crystal & space group & case & theory & remark & result \\
\hline
Ni$_{7}$Pt$_{5}$ & C222, #21 & - & DFT-PBEsol & - & density of electronic states g(E) within roughly 0.4 eV on either side of the Fermi level 1.468 states/eV per atom; spin polarization P close to the Fermi level -48.45 %; maximum local spin moment 0.773 μ_B; relative energy vs. the P2 polymorph 16.75 meV per atom \\
InTe$_{2}$Y & P4/mmm, #123 & - & DFT-HSE06 & - & density of electronic states g(E) within roughly 0.4 eV on either side of the Fermi level 0.189 states/eV per atom \\
B$_{4}$NiPd$_{7}$ & Cm, #8 & - & DFT-r2SCAN & - & density of electronic states g(E) within roughly 0.4 eV on either side of the Fermi level 0.274 states/eV per atom \\
Fe$_{7}$RhSi$_{4}$V$_{4}$ & P$\bar{4}$3m, #215 & at the lattice parameters of Mn$_{4}$Fe$_{7}$RhSi$_{4}$ & DFT (LDA) & - & density of electronic states g(E) within roughly 0.4 eV on either side of the Fermi level 1.089 states/eV per atom; spin polarization P close to the Fermi level 37.91 %; maximum local spin moment 0.681 μ_B \\
FeBi2 & I4/mcm & spins 90° spiral & rev-vdW-DF2 & - & density of electronic states g(E) within roughly 0.4 eV on either side of the Fermi level 1.087 states/eV per atom; maximum local spin moment 2.254 μ_B \\
AgCo$_{8}$NiPt$_{2}$ & P2/m, #10 & - & HISS & - & density of electronic states g(E) within roughly 0.4 eV on either side of the Fermi level 0.207 states/eV per atom; spin polarization P close to the Fermi level -25.85 %; maximum local spin moment 2.355 μ_B \\
Ba$_{3}$CaIr$_{4}$Ta$_{4}$ & I4mm, #107 & +2.4% strain applied along the [100] axis & DFT-r2SCAN & - & density of electronic states g(E) within roughly 0.4 eV on either side of the Fermi level 0.805 states/eV per atom; total energy per atom referenced to zero strain 4.975 meV per atom; tension-positive uniaxial stress 2.534 GPa \\
Nd2MnIr2 & C2/m & on the lattice of La2MnIr2 & DFT-PBEsol & - & density of electronic states g(E) within roughly 0.4 eV on either side of the Fermi level 2.798 states/eV per atom; spin polarization P close to the Fermi level 75.34 %; maximum local spin moment 3.292 μ_B \\
As$_{8}$C$_{4}$SiSn & P$\bar{4}$3m, #215 & - & DFT-r2SCAN & - & density of electronic states g(E) within roughly 0.4 eV on either side of the Fermi level 0.834 states/eV per atom \\
S$_{7}$SeSn$_{2}$Ta$_{2}$ & P3m1, #156 & shear strain of +3% between the [11$\bar{2}$0] and [1$\bar{1}$00] directions & DFT-r2SCAN & - & density of electronic states g(E) within roughly 0.4 eV on either side of the Fermi level 0.301 states/eV per atom \\
Ag12Sn3Sb & Fmm2 & - & SOGGA & - & density of electronic states g(E) within roughly 0.4 eV on either side of the Fermi level 0.252 states/eV per atom \\
CoPd$_{3}$Ti$_{8}$ & P4/mmm, #123 & biaxially strained by +3% in the (110) plane & DFT-r2SCAN & - & density of electronic states g(E) within roughly 0.4 eV on either side of the Fermi level 0.746 states/eV per atom; spin polarization P close to the Fermi level 2.40 %; maximum local spin moment 1.223 μ_B \\
BPt$_{4}$U & P6/mmm, #191 & - & HSEsol & - & density of electronic states g(E) within roughly 0.4 eV on either side of the Fermi level 0.302 states/eV per atom; spin polarization P close to the Fermi level 6.67 %; maximum local spin moment 2.043 μ_B \\
AsGaIn$_{5}$N$_{5}$ & Cm, #8 & - & DFT-r2SCAN & - & density of electronic states g(E) within roughly 0.4 eV on either side of the Fermi level 0.063 states/eV per atom \\
HfMo$_{3}$S$_{6}$Te$_{2}$ & P3m1, #156 & - & DFT (LDA) & - & density of electronic states g(E) within roughly 0.4 eV on either side of the Fermi level 0.175 states/eV per atom \\
Ba$_{2}$CdMg$_{4}$Ni$_{2}$Zn & P4mm, #99 & at the lattice parameters of Ba$_{2}$Mg$_{4}$Au$_{2}$ZnCd & r2SCAN+rVV10 & doubtful & density of electronic states g(E) within roughly 0.4 eV on either side of the Fermi level 0.672 states/eV per atom \\
Ag2CdSnSe4 & Ama2 & - & DFT-PBEsol & doubtful: it relaxed to a cell whose proportions differ from the given one's by over 8% & density of electronic states g(E) within roughly 0.4 eV on either side of the Fermi level 0.341 states/eV per atom; total energy with respect to the I$\bar{4}$2m-ordered phase 69.78 meV per atom \\
Hf$_{3}$S$_{5}$SnTe$_{3}$ & P3m1, #156 & - & MS-PBEl & - & density of electronic states g(E) within roughly 0.4 eV on either side of the Fermi level 0.289 states/eV per atom \\
SnPt3Te8 & P-3m1 & - & DFT (LDA) & - & density of electronic states g(E) within roughly 0.4 eV on either side of the Fermi level 0.410 states/eV per atom \\
AgAuPd$_{2}$W$_{2}$ & Imma, #74 & - & DFT (LDA) & - & density of electronic states g(E) within roughly 0.4 eV on either side of the Fermi level 0.460 states/eV per atom \\
Fe$_{3}$Ni$_{2}$Pt & Pmma, #51 & - & rSCAN & - & density of electronic states g(E) within roughly 0.4 eV on either side of the Fermi level 0.589 states/eV per atom; spin polarization P close to the Fermi level -53.45 %; maximum local spin moment 3.056 μ_B \\
HfZrMo2S4Se4 & C2/m & - & rev-vdW-DF2 & - & density of electronic states g(E) within roughly 0.4 eV on either side of the Fermi level 0.345 states/eV per atom \\
Sc4Te3Se & Cmmm & - & WC & - & density of electronic states g(E) within roughly 0.4 eV on either side of the Fermi level 0.647 states/eV per atom \\
Ge$_{2}$Se$_{3}$ & Pnma, #62 & - & rev-vdW-DF2 & - & density of electronic states g(E) within roughly 0.4 eV on either side of the Fermi level 0.248 states/eV per atom \\